According to r²SCAN, an O atom (bonded to 1 Ga and 2 Zn; 2.59 Å from the defect) at an O vacancy (charge 0; the missing O was bonded to 1 In, 1 Ga and 1 Zn; nearest metals Ga at 1.6 Å, In at 1.8 Å, Zn at 1.9 Å, Zn at 3.1 Å and Zn at 3.1 Å) in low-density a-InGaZnO4 model with ρ = 5.53 g·cm⁻³ (remark: such values missed their lab check; a learned potential made the glass; includes a lasting rearrangement of the glass) has a quadrupole coupling C_Q of ¹⁷O of 4.95 MHz and a field-gradient asymmetry η of 0.52.